Computed values

1. α-cristobalite SiO₂(101) slab with 4.9 single Si–OH groups per square nanometer of surface, reaction In-O-H* + ZrCl4 → In-O-ZrCl3* + HCl (next cycle's ligand exchange; following O-H* + InMe3 → O-InMe2* + CH4 and then O-InMe2* + H2O → O-InMe(OH)* + CH4 and then O-InMe(OH)* + H2O → O-In(OH)2* + CH4; the grafted In is bonded to one O and one OH of the surface), 1.63 nm² cell: transition-state theory on HSE06-D3(BJ)//r2SCAN+rVV10 (remark: r2SCAN+rVV10 missed its lab check on barriers; a lower path may exist; the products lie above the transition state; the starting surface has a lower form) log10 of the rate constant of crossing the barrier in s⁻¹ (from the adsorbed state, 100 °C) -1.7, log10 of the rate constant of crossing the barrier in s⁻¹ (from the adsorbed state, 200 °C) 1.5, log10 of the rate constant of crossing the barrier in s⁻¹ (from the adsorbed state, 300 °C) 3.6, log10 of the rate constant of crossing the barrier in s⁻¹ (from the adsorbed state, 400 °C) 5.0
2. a-InGaZnO₄ (cooling rate 270 K/ps), O atom (neighbours Zn at 1.87 Å (which has 3 O), Ga at 1.94 Å (5 O), In at 2.18 Å (6 O), Ga at 2.20 Å (5 O); 2.79 Å from the defect) at an O vacancy (charge +2; the missing O was bonded to 1 Ga and 2 Zn; nearest metals Zn at 2.2 Å, Zn at 2.4 Å, Ga at 2.5 Å, Ga at 2.7 Å and Ga at 2.7 Å), 1 eV broadening, energy scale calibrated to ZnO's measured peak: r2SCAN with a full core hole (remark: such values missed their lab check; a learned potential made the glass; includes a lasting rearrangement of the glass) onset of the O K-edge absorption (where the cross-section reaches 0.25 Mb) 532.28 eV, centroid of the O K-edge absorption (over 528 to 548 eV) 538.44 eV, peak energy of the O K-edge absorption (1st of 2 peaks) 534.9 eV, peak energy of the O K-edge absorption (2nd of 2 peaks) 542.0 eV
3. tungsten(VI) oxide (P2₁/c, #14), vanadium-for-W substitution: r²SCAN (remark: this charge state isn't settled) Bader charge of the V atom (defect charge +3) 2.33 e, Bader charge of the V atom (defect charge +2) 2.34 e, Bader charge of the V atom (defect charge -1) 2.38 e
4. amorphous In-Ga-Zn oxide (In:Ga:Zn = 2:1:2), O atom (bonded to 3 In; to 3 In and 1 Zn without the defect; 3.31 Å from the defect) at interstitial H (charge -1; as H on metal; nearest metals Zn at 1.6 Å, In at 2.1 Å, In at 2.6 Å, In at 3.0 Å and In at 3.4 Å): LAK on r2SCAN geometries (remark: such values missed their lab check; a learned potential made the glass; usually not the lowest form at this charge) quadrupole coupling C_Q of ¹⁷O 4.83 MHz
5. amorphous 1:3:6 indium-gallium-zinc oxide, O atom (bonded to 2 Ga and 1 Zn; 2.78 Å from the defect) at an O vacancy holding one H (charge +1; as H on metal; the missing O was bonded to 4 Zn; nearest metals Zn at 2.0 Å, Zn at 2.0 Å, Zn at 2.9 Å, Zn at 2.9 Å and Zn at 3.3 Å): HSE06 on r2SCAN geometries (remark: such values missed their lab check; a learned potential made the glass) quadrupole coupling C_Q of ¹⁷O 5.23 MHz
6. zinc blende ZnTe, In-for-Zn substitution (In(Zn)), charge +1: HSE on-site force constant of In (in any direction) 7.7 eV/Å²
7. Si(100)-(2×1) with the dangling bond of each dimer atom saturated by H, band of the skeletal bend at C bonded to three C and Ru (mixed with the skeletal bend at Ru bonded to five C and two Si; the lower in wavenumber of 2 such; one mode per cell) at the reacting site after the step Si-H* + Ru(EtCp)(dmpd) → Si-Ru(EtCp)* + Hdmpd (dmpd = 2,4-dimethylpentadienyl), 1.2 nm² cell: rev-vdW-DF2 (remark: not checked against measurements; the product may have lower forms) infrared intensity (per cell, field normal to the surface) 0.0 km/mol
8. OH/H-terminated Si₀.₅Ge₀.₅(100) (OH on Si and H on Ge in each dimer, alternating sides of the row), etch step (*GeH)(*Si)2Si(OH) + HCl(g) → (*GeH)(*Si)2SiCl + H2O(g) (HCl replacing OH), at the Si that starts bonded to O at 1.66, Si at 2.35, Si at 2.36 and Ge at 2.47 Å, whose 1.66 Å bond breaks, 1.22 nm² cell: rev-vdW-DF2//r2SCAN+rVV10 (remark: r2SCAN+rVV10 missed its lab check on barriers; one random arrangement of the alloy) activation barrier (from the adsorbed state) 0.69 eV, transition-state energy (relative to the separated reactants) 0.24 eV, reverse barrier (from the adsorbed products) 0.88 eV
9. the aqueous cleavage of the Ge-O bond of GeH2(SiH3)-OH (a cluster model of SiGe) by HF, 3 further explicit waters, etchant at 1 mol/L, associative path: ωB97M-V/SMD//B3LYP-D4 (remark: this method missed its lab check) log10 of the Eyring rate per bond in s⁻¹ (25 °C, 1 mol/L of etchant) 2.0, log10 of the second-order Eyring rate constant per bond in L mol⁻¹ s⁻¹ (25 °C, dilute limit) 2.0
10. OsSi (Pm-3m), free-standing 0.44 nm thick (100) film, 3 atomic layers, both faces Si-terminated, 300 K, current along [010]: PBEsol on rescaled r2SCAN geometries (remark: not checked against measurements) ballistic conductance per width (Fermi level shifted by -0.2 eV) 5.18 G₀/nm, ballistic conductance per width (Fermi level shifted by -0.1 eV) 4.40 G₀/nm, ballistic conductance per width (Fermi level shifted by +0.1 eV) 4.88 G₀/nm, ballistic conductance per width (Fermi level shifted by +0.2 eV) 4.95 G₀/nm
11. bixbyite indium(III) oxide (Ia-3, #206), complex formed by an O self-interstitial and a Ga-for-In substitution (Oᵢ–Ga(In)), charge +1, spin 1/2, on the In site with 6 O at a mean 2.19 Å, about C1 symmetry, nucleus: In with 6 O at 2.13 to 2.24 Å, 4.7 Å from the atom with the most spin: HSE quadrupole coupling eQVzz/h of ¹¹⁵In -88.7 MHz, field-gradient asymmetry η 0.82, net spin on the atom (in its Voronoi cell) 0.001 electrons, net d spin on the atom (in its PAW sphere) 0.001 electrons
12. InSb (space group F-43m) doped with 4.5×10²⁰ cm⁻³ Be occupying 3.12% of the In sublattice, periodic array of neutral dopants, at the undoped r2SCAN+rVV10 lattice, no spin-orbit coupling: LAK on r2SCAN geometries (remark: the same calculation in HSE06 missed its lab check) rise of the absorption edge (undoped host with as many holes in rigid bands) 0.399 eV, optical effective mass (undoped host with as many holes in rigid bands) 0.380 m_e, unscreened plasma energy (undoped host with as many holes in rigid bands) 1.28 eV